Simulation summary

Formula; Case; Theory; Remark; O 1s BE shift (initial state only) vs. mean O BE of the defect-free film [eV]; Initial-state O 1s core-level binding energy shift relative to the same atom in the defect-free structure [eV]
amorphous InGaZnO4; "O atom (bonded to 2 In and 2 Zn; 3.42 Å from the defect) at interstitial H (charge -1; as H on metal; nearest metals Ga at 1.6 Å, Ga at 2.1 Å, Zn at 3.3 Å, In at 3.3 Å and Ga at 3.3 Å)"; DFT (r2SCAN); "not checked against measurements; a learned potential made the glass; usually not the lowest form at this charge; without the cell's charged background, about 0.2 eV higher per unit of positive charge; with the core hole its sign may differ"; -0.46; 0.00